Calculated properties

Within hybrid DFT (HSE06), Mg3ZnO2S2 (C2, no. 5) is found to have a mean distance from Zn to its 2 nearest neighbours of 2.030 Å and a mean distance from Mg to its 2 nearest neighbours of 1.994 Å.